At the PBEsol level, CoMo (space group Pm-3m) (on the lattice of WMo) (remark: without LO-TO splitting) shows a highest zone-center phonon of 103 cm⁻¹.
According to PBEsol, orthorhombic Sr<sub>2</sub>HfTiO<sub>6</sub> (space group Pmm2) has a lattice constant a of 4.013 Å, a lattice constant b of 7.932 Å, a lattice constant c of 4.073 Å, a density of 6.374 g/cm³ and a mean distance to the nearest neighbour of 2.081 Å.
At the PW91 level, trigonal CdPbSSe (space group P3m1) shows a hole mass (harmonic mean over directions) of 0.709 m_e.
At the MACE-MPA-0 (machine-learned potential) level, SnFeCa2O6 (space group P4/mmm, tetragonal) shows a volume of 12.5 Å³ per atom.
At the r2SCAN level, orthorhombic La<sub>2</sub>Sc<sub>2</sub>InGa<sub>2</sub>N<sub>7</sub> (space group Imm2) shows a formation energy of -0.91 eV per atom.
According to RPBE, a freestanding sheet of Al<sub>3</sub>P<sub>2</sub>N has an ionization energy of 4.70 eV.
According to AM05, VS2 (space group Pnnm) has a density of states within about 0.2 eV of the Fermi level of 0.593 states/eV per atom, a spin polarisation near the Fermi level of 38.04 % and a largest spin moment on one atom of 0.876 μB.
According to PBEsol, hunchunite (Au<sub>2</sub>Pb) (biaxially strained by +1.6% in the (001) plane) (remark: doubtful: the k-mesh, or the interpolation on it, may be too coarse; without LO-TO splitting) has a highest zone-center phonon of 181 cm⁻¹.